NbSn2 (space group Fddd), +0.8% biaxial strain in the (001) plane by DFT (r2SCAN) → DOS within ~0.4 eV of E_F 0.500 states/eV per atom, energy relative to the unstrained structure 1.697 meV/atom, mean in-plane normal stress in the tension-positive convention 1.599 GPa
chalcopyrite CuGaSe2 (space group I-42d), +1.6% biaxial strain in the (110) plane by DFT (PBEsol) (remark: doubtful: the gap is so narrow that the bands may be crossed or inverted) → calculated energy band gap 0.06 eV; vs expt.: unstrained CuGaSe2 (chalcopyrite, I-42d): band gap 1.65 eV (298 K)
NbCo2NiSi5 (space group P3m1), +1.5% strain along [1-100], no Poisson relaxation by DFT (PBEsol) → DOS within ~0.2 eV of E_F 0.239 states/eV per atom, energy relative to the unstrained structure 2.575 meV/atom, uniaxial stress (tension positive) 4.326 GPa
Al4N3P (space group Cm) by PET-OMat-S (machine-learned potential) → ΔH_f -0.98 eV per atom